{"formula": "As substituting for Si in plane 3 (site 1, 4 Si neighbors) at the a-Ti0.33Si0.67/Si interface, sample 3", "xc": "HSE06+SOC", "segregation energy from the bulk [eV]": -0.62, "shift of the electron barrier [eV]": -0.780}
{"formula": "a (21-30) grain boundary in Ru, second form, with C in hole 1", "xc": "HSE06 (our DFT code, on a learned potential's structure, coarse mesh)", "segregation energy per defect [eV]": -1.46}
{"formula": "B migration along Si²⁺-O-Si⁴⁺ at the Si(001)/SiO2 interface (model B, across site 29, Si-O-Si angle 160°)", "xc": "HSE06", "formation energy relative to the atom in crystalline Si [eV]": 3.49, "energy change in the hop [eV]": -0.01, "migration barrier [eV]": 0}
{"formula": "O on Ta(110) exposed to 1.3 L O2 at 350 K", "xc": "kinetic Monte Carlo on BEEF-vdW (VASP)", "oxygen coverage [ML]": 0.31}
{"formula": "O* on the Tc monolayer of Tc/Ir/Re(0001) with +6% applied strain", "xc": "HSE06 (our DFT code)", "O adsorption energy at 1/4 ML [eV]": -3.91, "change in work function at 1/4 ML [eV]": 0.18}
{"formula": "Si diffusion via O–Si⁴⁺–O at the SiO2/Si(110) interface (model B, hop around site 6, ∠Si–O–Si = 129° and 150°)", "xc": "HSE06 (VASP, on relaxed structures)", "formation energy relative to the atom in crystalline Si [eV]": 3.09}
{"formula": "O on Nb–Rh–Nb(110) under -2% strain", "xc": "r²SCAN (VASP)", "O adsorption energy at 1/4 ML [eV]": -5.35, "O adsorption energy from 1/4 to 1/2 ML [eV]": -4.82}
{"formula": "Σ13(134) GB of Mo (2× cell, V_Mo at the tightly packed site)", "xc": "PET-MAD (a learned potential)", "segregation energy per defect [eV]": -0.0127, "boundary energy [J/m²]": 2.569, "excess volume [Å]": 0.349}
{"formula": "S_Si defect coordinated to 2 Ti and 3 Si at site 2 in plane 1 of Si/a-Ti0.50Si0.50 junction sample 13", "xc": "r²SCAN (our DFT code, on VASP's structure, force limit: 0.01)", "segregation energy from the bulk [eV]": -1.56, "shift of the electron barrier [eV]": -0.180}
{"formula": "Ir Σ7(123) GB with Cl substituted at its most crowded site", "xc": "PET-MAD (a learned potential, grain ang: 14, relaxed ang: 10)", "segregation energy per defect [eV]": -1.65, "boundary energy [J/m²]": 0.48, "excess volume [Å]": 0.950}
{"formula": "O on Co(0001) exposed to 30 L O2 at 400 K", "xc": "r²SCAN (VASP)", "adsorption energy of the last O atoms [eV]": -2.35, "mean O adsorption energy [eV]": -2.61}
{"formula": "P for Ge in the film (site 11, with 6 Ti and 2 Si as neighbours) at a contact of amorphous Ti0.50(Si,Ge)0.50 on Si0.5Ge0.5, sample 10", "xc": "HSE06+SOC", "segregation energy from the bulk [eV]": -1.59, "shift of the electron barrier [eV]": -0.013}
{"formula": "Σ11 CSL boundary in Cu with a (332) boundary plane", "xc": "r²SCAN (CP2K, on a learned potential's structure, transmission mesh ang: 130)", "specific resistance [fΩ m²]": 0.174}
{"formula": "oxygen on a monolayer of Pd on Au(111), after 10 L of O2 at 450 K", "xc": "the mean of r²SCAN and BEEF-vdW", "adsorption energy of the last O atoms [eV]": -1.25, "mean O adsorption energy [eV]": -1.34}
{"formula": "B_Si defect coordinated to 1 Ni and 3 Si at site 2 in plane 1 of Si/a-Ni0.50Si0.50 junction sample 3", "xc": "HSE06+SOC", "segregation energy from the bulk [eV]": 0.15, "shift of the electron barrier [eV]": 0.165}
{"formula": "a-Ti0.50(Si,Ge)0.50/Si0.5Ge0.5 contact sample no. 3 with Ga_Ge at film site no. 13 (8 Ti + 1 Si coordination)", "xc": "a tunnelling model on HSE06+SOC", "log10 of the contact resistivity in Ω cm²": -8.79}
{"formula": "interfacial S diffusion step in Si(001)/SiO2 (model B, entry 55, path Si⁰→Si²⁺→O, r(Si-Si) = 2.36 Å, θ(Si-O-Si) = 153°, strain = -1.5%)", "xc": "r²SCAN (VASP, on a learned potential's structure, cutoff ev: 600, mesh: 3)", "migration barrier [eV]": 3.17}
{"formula": "B_Si at the a-Ti0.50Si0.50/Si contact (plane 3, site 1, 4 Si neighbours, wide sample 1)", "xc": "a tunnelling model on r²SCAN (our DFT code, on VASP's structure)", "log10 of the contact resistivity in Ω cm²": -8.78}
{"formula": "Mo Σ3(111) grain boundary with C at interstitial site 1 (3-fold supercell)", "xc": "LDA (CP2K, unrelaxed, basis: double-ζ polarised, mesh ang: 28, reach ang: 12, transmission mesh ang: 130)", "specific resistance [fΩ m²]": 0.807}
{"formula": "O_ads on (110)-oriented W", "xc": "BEEF-vdW (VASP, free layers: 2, k points: 12, layers: 4, spin orbit: False)", "O adsorption energy at 1/4 ML [eV]": -4.07, "upright O vibration at 1/4 ML [cm⁻¹]": 493}
{"formula": "a (10-13) grain boundary in Ru with S in hole 1 and O in hole 3", "xc": "r2SCAN", "excess volume [Å]": 0.965, "specific resistance [fΩ m²]": 0.722}